α-cristobalite SiO2(101) with 4.9 Cl per nm², reaction Cl* + SiMe3(NMe2) → NMe2* + SiMe3Cl (SiMe3(NMe2) = (dimethylamino)trimethylsilane), 1.63 nm² cell, gas at 10 Pa | transition-state theory on r2SCAN+rVV10 (remark: this method missed its lab check on sticking probabilities) | base-10 logarithm of the per-site net rate in s⁻¹ at 150 °C, assuming no competing reactions: -19.1 | base-10 logarithm of the per-site net rate in s⁻¹ at 250 °C, assuming no competing reactions: -16.1 | base-10 logarithm of the per-site net rate in s⁻¹ at 350 °C, assuming no competing reactions: -14.0 | base-10 logarithm of the per-site net rate in s⁻¹ at 450 °C, assuming no competing reactions: -12.5